Formula  Space group  Case  Functional  Remark  Result
TiW2Mo4Al  R-3m, no. 166  Mo-site Ta (next to 1 Al, 3 Ti and 4 W), 1 in every 16 substituted  HSE  -  DOS within ~0.4 eV of EF 0.639 states/eV per atom
Ba3MoWO9  R3c  -  GAM  -  reciprocal of the direction-averaged inverse hole effective mass 5.762 m₀
InSb3STe5  Cm, no. 8  isolated sheet, 3 layers thick  HISS  -  calculated energy gap 0.6 eV
(001) RbTlAu2I4 surface  I222, no. 23  4.3 Å thick  optB88-vdW  doubtful: the result may owe much to the strain of another method's geometry  E_vac − E_VBM 5.9 eV